First-principles data

DFT-HSE06 run on GaNiTlF6 (P312), neutral Li in an interstitial position (Li_i), 27-atom cell, from the pure elements (remark: doubtful: it includes the strain energy of another functional's geometry) finished: defect formation energy = -0.04 eV